Calculated properties

## Sn2CaO3 (space group Pnma)
r2SCAN+rVV10 results
conduction-band effective mass: 0.51 m_0

## WLiFrO4 (space group I-4)
r2SCAN+U results
conduction-band effective mass: 0.52 m_0

## MgCa2O3 (space group P-3m1)
DFT-r2SCAN results
conduction-band effective mass: 0.71 m_0

## Ca3Al2N4 (space group P212121)
DFT-r2SCAN results
conduction-band effective mass: 0.40 m_0

## Tm2S3 (space group P21/m)
DFT-r2SCAN results
conduction-band effective mass: 0.71 m_0

## NbBaKS4 (space group Pnma)
r2SCAN+rVV10 results
conduction-band effective mass: 2.00 m_0

## barium hexafluorohafnate (space group R-3m)
DFT-r2SCAN results
conduction-band effective mass: 1.10 m_0

## Ruddlesden-Popper Sr2SnO4 (space group I4/mmm)
DFT-r2SCAN results
conduction-band effective mass: 0.38 m_0

## wurtzite-derived Mg2PN3
DFT-r2SCAN results
conduction-band effective mass: 0.41 m_0

## Ba6Te5Se (space group C2/m)
r2SCAN+rVV10 results
conduction-band effective mass: 0.39 m_0

## Mn2K4O7 (space group C2/m)
r2SCAN+U results
conduction-band effective mass: 8.60 m_0

## Li2HfO6H6 (space group R-3)
r2SCAN+rVV10 results
conduction-band effective mass: 0.55 m_0

## Rb2BiWO4(PO4) (space group Ibca)
DFT-r2SCAN results
conduction-band effective mass: 2.40 m_0

## LaI2F (space group P6_3/mmc)
r2SCAN+rVV10 results
conduction-band effective mass: 1.70 m_0

## double perovskite MoMgBa2O6
DFT-r2SCAN results
conduction-band effective mass: 1.20 m_0

## cubic PbZrO3 (space group Pm-3m)
DFT-r2SCAN results
conduction-band effective mass: 0.30 m_0

## PuBaCsO4 (space group I4mm)
DFT-r2SCAN results
conduction-band effective mass: 9.90 m_0

## V3Bi3Sr2O14 (space group P-1)
DFT-r2SCAN results
conduction-band effective mass: 4.10 m_0

## FrLaZnSe3 (space group Cmcm)
r2SCAN+rVV10 results
conduction-band effective mass: 0.34 m_0

## InBa5Se6 (space group C2/m)
r2SCAN+rVV10 results
conduction-band effective mass: 8.10 m_0

## RhNiCa2O6 (space group C2/m)
r2SCAN+U results
conduction-band effective mass: 2.00 m_0

## Fe5CaO7 (space group Cmcm)
r2SCAN+U results
conduction-band effective mass: 29.00 m_0

## orthorhombic lanthanum chromite
r2SCAN+U results
conduction-band effective mass: 1.10 m_0

## MnV2O10P2 (space group P2_1/c)
r2SCAN+U results
conduction-band effective mass: 11.00 m_0